Computed values

At the transition-state theory on ωB97M-V//r²SCAN+rVV10 level, the reaction Mo(NtBu)2(NMe2)* + H2 → MoH(NtBu)(NHtBu)(NMe2)* on methylated amorphous SiO2 (a model of SiOCH), with 2.8 Si-CH3 and 1.4 OH per nm², carrying the product of O-H* + Mo(NtBu)2(NMe2)2 → O-Mo(NtBu)2(NMe2)* + HNMe2 (1.45 nm² surface unit cell, gas-phase pressure of 10 Pa) (remark: not checked against measurements; one patch of a glass that a learned potential made; the product can fall back, so it assumes a further step that takes 1 s; the reference surface relaxed to a lower form; the slab may have a lower form; with estimated vibrations) shows a log10 of the site-normalized net reaction rate in s⁻¹ at 150 °C, with competing channels neglected of -17.1, a log10 of the site-normalized net reaction rate in s⁻¹ at 250 °C, with competing channels neglected of -13.4, a log10 of the site-normalized net reaction rate in s⁻¹ at 350 °C, with competing channels neglected of -11.0 and a log10 of the site-normalized net reaction rate in s⁻¹ at 450 °C, with competing channels neglected of -10.7. At the transition-state theory on HSE06-D3(BJ)//r²SCAN+rVV10 level, the reaction O-H* + Ru(tmm)(CO)3 → O-Ru(CO)3(tmm·H)* (Ru(tmm)(CO)3 = tricarbonyl(trimethylenemethane)ruthenium) at a full inhibitor layer of acetic acid (bound by AcOH + OH* → C2H3O2* + H2O; 5.4 per nm²) on amorphous Al2O3 with 7.2 OH per nm² (1.11 nm² cell, gas at 10 Pa) (remark: not checked against measurements; a surface atom is drawn up, over an unknown barrier; from a constrained structure, not a true saddle; one patch of a glass that a learned potential made; the final products' energy is unknown; the reference layer relaxed to a lower form; the slab has a lower form; with estimated vibrations) shows a log10 of the site-normalized net reaction rate in s⁻¹ at 150 °C, with competing channels neglected of -45.8, a log10 of the site-normalized net reaction rate in s⁻¹ at 250 °C, with competing channels neglected of -37.4 and a log10 of the site-normalized net reaction rate in s⁻¹ at 350 °C, with competing channels neglected of -31.6. According to transition-state theory on r²SCAN+rVV10, the reaction Hf(NEtMe)4 → Hf(NEtMe)3* + NEtMe* (Hf(NEtMe)4 = tetrakis(ethylmethylamido)hafnium) at a full inhibitor layer of acetic acid (bound by AcOH → C2H3O2* + ½ H2; 7.6 per nm²) on bare Ru(0001) (1.57 nm² cell, gas at 10 Pa) (remark: not checked against measurements; a surface atom is drawn up, over an unknown barrier; from a constrained structure, not a true saddle; its electronic state is in doubt; the final products' energy is unknown; with estimated vibrations) has a log10 of the site-normalized net reaction rate in s⁻¹ at 150 °C, with competing channels neglected of -72.8, a log10 of the site-normalized net reaction rate in s⁻¹ at 250 °C, with competing channels neglected of -60.2 and a log10 of the site-normalized net reaction rate in s⁻¹ at 350 °C, with competing channels neglected of -51.6. At the transition-state theory on rev-vdW-DF2//r²SCAN+rVV10 level, the reaction Mo(CO)5* + H2 → Mo(CO)5(H2) (which leaves the surface) on β-Si3N4(0001) with 6.0 OH and 6.0 NH per nm², carrying the product of Mo(CO)6 → Mo(CO)5* + CO (1.50 nm² surface unit cell, gas-phase pressure of 10 Pa) (remark: not checked against measurements; the saddle may be that of another motion; the slab has a lower form) shows a log10 of the site-normalized net reaction rate in s⁻¹ at 150 °C, with competing channels neglected of -2.7, a log10 of the site-normalized net reaction rate in s⁻¹ at 250 °C, with competing channels neglected of -1.3, a log10 of the site-normalized net reaction rate in s⁻¹ at 350 °C, with competing channels neglected of -0.4 and a log10 of the site-normalized net reaction rate in s⁻¹ at 450 °C, with competing channels neglected of 0.4. At the transition-state theory on optB88-vdW//r²SCAN+rVV10 level, the reaction Si(OH)(OtBu)3 → Si(OtBu)3* + OH* (Si(OH)(OtBu)3 = tris(tert-butoxy)(hydroxy)silane) on clean (110) surface of tungsten (1.13 nm² surface unit cell, gas-phase pressure of 10 Pa) (remark: r2SCAN+rVV10 missed its lab check on sticking probabilities; crowded by its periodic images; the adsorbed molecule has a nearly broken bond; the product can fall back, so it assumes a further step that takes 1 s; the saddle may be that of another motion) shows a log10 of the site-normalized net reaction rate in s⁻¹ at 150 °C, with competing channels neglected of 4.2, a log10 of the site-normalized net reaction rate in s⁻¹ at 250 °C, with competing channels neglected of 4.1, a log10 of the site-normalized net reaction rate in s⁻¹ at 350 °C, with competing channels neglected of 1.6 and a log10 of the site-normalized net reaction rate in s⁻¹ at 450 °C, with competing channels neglected of -0.9. At the transition-state theory on rev-vdW-DF2//r²SCAN+rVV10 level, the reaction MoOCl4 → MoOCl3* + Cl* at a full inhibitor layer of butylphosphonic acid (bound by BuPO3H2 → PC4H10O3* + ½ H2; 5.6 per nm²), less one molecule per cell, on pristine TiN(100) (1.78 nm² surface unit cell, gas-phase pressure of 10 Pa) (remark: not checked against measurements; a product has no bond to the surface, and might desorb; each molecule is taken to wait as the bound ion; from a constrained structure, not a true saddle; its electronic state is in doubt; the adsorbed precursor is ionized, so this holds only at about one per cell; the product can fall back, so it assumes a further step that takes 1 s; with estimated vibrations) shows a log10 of the site-normalized net reaction rate in s⁻¹ at 250 °C, with competing channels neglected of -0.9, a log10 of the site-normalized net reaction rate in s⁻¹ at 400 °C, with competing channels neglected of -3.6 and a log10 of the site-normalized net reaction rate in s⁻¹ at 550 °C, with competing channels neglected of -5.6. According to transition-state theory on r²SCAN+rVV10, the reaction HfCp(NMe2)3 → C11H22HfN3* + H* (by C-H scission; HfCp(NMe2)3 = (cyclopentadienyl)tris(dimethylamido)hafnium) at a full inhibitor layer of 2,2,6,6-tetramethyl-3,5-heptanedione (enol) (bound by Hthd → C11H19O2* + ½ H2; 1.3 per nm²), less one molecule per cell, on bare Cu(111) (1.48 nm² cell, gas at 10 Pa) (remark: not checked against measurements; a product has no bond to the surface, and might desorb; assumes that the H is carried off; the inhibitors move aside, over an unknown barrier; with estimated vibrations) has a log10 of the site-normalized net reaction rate in s⁻¹ at 150 °C, with competing channels neglected of 4.1, a log10 of the site-normalized net reaction rate in s⁻¹ at 250 °C, with competing channels neglected of 4.0 and a log10 of the site-normalized net reaction rate in s⁻¹ at 350 °C, with competing channels neglected of 3.7. According to transition-state theory on rev-vdW-DF2//r²SCAN+rVV10, the reaction Si-H* + Ru(EtCp)(dmpd) → Si-Ru(dmpd)* + EtCpH (with further changes of bonds; Ru(EtCp)(dmpd) = (2,4-dimethylpentadienyl)(ethylcyclopentadienyl)ruthenium) on H-passivated Si(100)-2×1 with each dimer atom bonded to one H (1.18 nm² surface unit cell, gas-phase pressure of 10 Pa) (remark: this method missed its lab check on sticking probabilities; a lower path may exist; crowded by its periodic images; other bonds change too; the saddle covers only part of the step; with estimated vibrations) has a log10 of the site-normalized net reaction rate in s⁻¹ at 150 °C, with competing channels neglected of -12.3, a log10 of the site-normalized net reaction rate in s⁻¹ at 250 °C, with competing channels neglected of -10.1, a log10 of the site-normalized net reaction rate in s⁻¹ at 350 °C, with competing channels neglected of -8.5 and a log10 of the site-normalized net reaction rate in s⁻¹ at 450 °C, with competing channels neglected of -7.4. According to transition-state theory on r²SCAN+rVV10, the reaction Ru(tmm)(CO)3 → C7H5O3Ru* + H* (by C-H scission; Ru(tmm)(CO)3 = tricarbonyl(trimethylenemethane)ruthenium) at a full inhibitor layer of butylphosphonic acid (bound by BuPO3H2 → PC4H10O3* + ½ H2; 5.9 per nm²), less one molecule per cell, on clean (110) surface of molybdenum (1.54 nm² surface unit cell, gas-phase pressure of 10 Pa) (remark: not checked against measurements; from a constrained structure, not a true saddle; the final products' energy is unknown; the inhibitors move aside, over an unknown barrier; the reference layer relaxed to a lower form; with estimated vibrations) has a log10 of the site-normalized net reaction rate in s⁻¹ at 150 °C, with competing channels neglected of -62.8, a log10 of the site-normalized net reaction rate in s⁻¹ at 250 °C, with competing channels neglected of -51.4 and a log10 of the site-normalized net reaction rate in s⁻¹ at 350 °C, with competing channels neglected of -43.6. At the transition-state theory on ωB97M-V//r²SCAN+rVV10 level, the reaction SiMe(NMe2)3 → SiMe(NMe2)2* + NMe2* (SiMe(NMe2)3 = tris(dimethylamino)(methyl)silane) on OH-terminated amorphous HfO₂ (6.7 OH nm⁻²) (1.19 nm² surface unit cell, gas-phase pressure of 10 Pa) (remark: r2SCAN+rVV10 missed its lab check on sticking probabilities; one patch of a glass that a learned potential made; other bonds change too; the product can fall back, so it assumes a further step that takes 1 s; with estimated vibrations) shows a log10 of the site-normalized net reaction rate in s⁻¹ at 150 °C, with competing channels neglected of -9.1, a log10 of the site-normalized net reaction rate in s⁻¹ at 250 °C, with competing channels neglected of -8.8, a log10 of the site-normalized net reaction rate in s⁻¹ at 350 °C, with competing channels neglected of -10.1 and a log10 of the site-normalized net reaction rate in s⁻¹ at 450 °C, with competing channels neglected of -11.1. At the transition-state theory on r²SCAN+rVV10 level, the reaction O-H* + Ru(PhEt)(Et-chd) → O-Ru(Et-chd)(PhEt·H)* (Ru(PhEt)(Et-chd) = (1-ethyl-1,4-cyclohexadiene)(ethylbenzene)ruthenium) on Cu2O(100) with 5.6 bridging OH per nm² (a model of copper's native oxide) (1.43 nm² cell, gas at 10 Pa) (remark: this method missed its lab check on sticking probabilities; a lower path may exist; crowded by its periodic images; the product can fall back, so it assumes a further step that takes 1 s; with estimated vibrations) shows a log10 of the site-normalized net reaction rate in s⁻¹ at 150 °C, with competing channels neglected of -13.1, a log10 of the site-normalized net reaction rate in s⁻¹ at 250 °C, with competing channels neglected of -13.7, a log10 of the site-normalized net reaction rate in s⁻¹ at 350 °C, with competing channels neglected of -14.0 and a log10 of the site-normalized net reaction rate in s⁻¹ at 450 °C, with competing channels neglected of -14.3. According to transition-state theory on optB88-vdW//r²SCAN+rVV10, the reaction O-H* + Hf(NMe2)4 → O-Hf(NMe2)3* + HNMe2 (Hf(NMe2)4 = tetrakis(dimethylamido)hafnium) at a full inhibitor layer of acetic acid (bound by AcOH + OH* → C2H3O2* + H2O; 4.1 per nm²), less one molecule per cell, on amorphous MoO3 with 4.1 OH per nm² (a model of molybdenum's native oxide) (1.46 nm² cell, gas at 10 Pa) (remark: not checked against measurements; a structure isn't fully relaxed; from a constrained structure, not a true saddle; its electronic state is in doubt; one patch of a glass that a learned potential made; the reference layer relaxed to a lower form; the true top may be higher; with estimated vibrations) has a log10 of the site-normalized net reaction rate in s⁻¹ at 150 °C, with competing channels neglected of 4.1, a log10 of the site-normalized net reaction rate in s⁻¹ at 250 °C, with competing channels neglected of 4.1 and a log10 of the site-normalized net reaction rate in s⁻¹ at 350 °C, with competing channels neglected of 4.0.